Calculated properties

[r2SCAN+rVV10] Sr-substituted wurtzite ZnO (4.17% cation-site substitution), stress-free, one quasi-random Zn46Sr2O48 cell, lowest unconstrained path found for polarization reversal in 48 formula units: volume per cation site (at the transition state) = 24.42 Å³, c/a ratio (at the transition state) = 1.599, calculated band gap (at the transition state) = 1.32 eV
[r2SCAN+rVV10] wurtzite AlN alloyed with Zn and Hf at 4.17% and 4.17% of the cation sites, respectively, stress-free, one quasi-random Al44Zn2Hf2N48 cell: volume per cation site = 21.20 Å³, c/a ratio = 1.596, mean internal parameter u = 0.3826
[r2SCAN+rVV10] Hf0.5Zr0.5O2:Si (Pca2₁, Si on 3.12% of cation sites), stress-free, one quasi-random Zr16Hf15SiO64 cell, uniform polarization reversal through the tetragonal structure: volume per cation site (at the transition state) = 33.62 Å³, calculated band gap (at the transition state) = 4.61 eV
[r2SCAN+rVV10] layered hexagonal (held flat) ZnO with Sr on 8.33% of the cation sites, stress-free, one quasi-random Zn44Sr4O48 cell: volume per cation site = 23.65 Å³, c/a ratio = 1.309
[r2SCAN+rVV10] Ce-doped m-Hf0.5Zr0.5O2 (P21/c), 6.25 cat% Ce, clamped to the polar phase's (111) plane at 0% biaxial strain, in its own lowest orientation, one quasi-random Hf15Zr15Ce2O64 cell (remark: the monoclinic phase is strongly distorted): volume per cation site = 35.60 Å³, mean in-plane stress (positive if tensile) = 2.6 GPa
[r2SCAN+rVV10] wurtzite GaN with Hf on 6.25% of the cation sites and compensating vacancies on 2.08% of the cation sites, stress-free, one quasi-random Ga44Hf3N48 cell, lowest unconstrained path found for polarization reversal in 48 formula units: volume per cation site (at the transition state) = 23.57 Å³, c/a ratio (at the transition state) = 1.633, calculated band gap (at the transition state) = 1.36 eV
[r2SCAN+rVV10] polar Pca2₁ phase of HfO2 with 3.12 cat.% Mg and compensating vacancies on 1.56% of O sites, (001) film at +3% biaxial strain, one quasi-random Hf31MgO63 cell, uniform polarization reversal with oxygen crossing the cation planes, through Pbcm: volume per cation site (at the transition state) = 33.35 Å³, calculated band gap (at the transition state) = 3.52 eV
[r2SCAN+rVV10] polar orthorhombic (Pca21) HfO2 with Ca on 3.12% of the cation sites and compensating vacancies on 1.56% of the O sites, stress-free, one quasi-random Hf31CaO63 cell, uniform polarization reversal with oxygen crossing the cation planes, through Pbcm: volume per cation site (at the transition state) = 32.52 Å³, calculated band gap (at the transition state) = 3.79 eV
[r2SCAN+rVV10] wurtzite GaN with Sc on 41.7% of the cation sites, (0001) film at -1% biaxial strain, one quasi-random Ga28Sc20N48 cell, lowest unconstrained path found for polarization reversal in 48 formula units: volume per cation site (at the transition state) = 24.99 Å³, c/a ratio (at the transition state) = 1.606, calculated band gap (at the transition state) = 2.74 eV
[r2SCAN+rVV10] polar orthorhombic HfO2 (space group Pca2₁), clamped to the polar phase's (011) plane at -1% biaxial strain, in its own lowest orientation: volume per cation site = 32.73 Å³, mean in-plane stress (positive if tensile) = -4.1 GPa
[r2SCAN+rVV10] polar Pca2₁ phase of HfO2 with 6.25 cat.% Sr and compensating vacancies on 3.12% of O sites, (001) film at -2% biaxial strain, one quasi-random Hf30Sr2O62 cell: volume per cation site = 32.73 Å³, mean polar displacement of the anions from their fluorite sites = 0.295 Å, mean in-plane stress (positive if tensile) = -9.1 GPa
[r2SCAN+rVV10] V,N-codoped polar orthorhombic Hf0.5Zr0.5O2 (Pca2₁) with V on 6.25% of cation sites and N on 3.12% of anion sites, stress-free, one quasi-random Hf15Zr15V2O62N2 cell, uniform polarization reversal with oxygen crossing the cation planes, through Pbcm: volume per cation site (at the transition state) = 32.47 Å³, calculated band gap (at the transition state) = 2.51 eV
[r2SCAN+rVV10] lanthanum-doped tetragonal ZrO2 (space group P42/nmc) with La on 6.25% of its cation sites and compensating vacancies on 1.56% of its O sites, clamped to the polar phase's (111) plane at +3% biaxial strain, in its own lowest orientation, one quasi-random Zr30La2O63 cell (remark: the tetragonal cell is distorted, and is tetragonal only on average): volume per cation site = 35.39 Å³, mean in-plane stress (positive if tensile) = 4.5 GPa
[r2SCAN+rVV10] Y-substituted wurtzite Al0.67Sc0.33N (8.33% cation-site substitution), (0001) film at -2% biaxial strain, one quasi-random Al28Sc16Y4N48 cell: volume per cation site = 23.69 Å³, c/a ratio = 1.579, mean internal parameter u = 0.3886, mean in-plane stress (positive if tensile) = -5.4 GPa
[r2SCAN+rVV10] wurtzite-structure AlN with 6.25% cation-site occupancy by silicon and 2.08% charge-compensating metal-site vacancies, stress-free, one quasi-random Al44Si3N48 cell, uniform polarization reversal through the layered hexagonal structure: volume per cation site (at the transition state) = 19.35 Å³, c/a ratio (at the transition state) = 1.294, calculated band gap (at the transition state) = 3.65 eV
[r2SCAN+rVV10] non-polar orthorhombic Hf0.5Zr0.5O2 (space group Pbcn) doped with 37.5 cat.% Ti, stress-free, one quasi-random Ti12Hf10Zr10O64 cell: volume per cation site = 34.29 Å³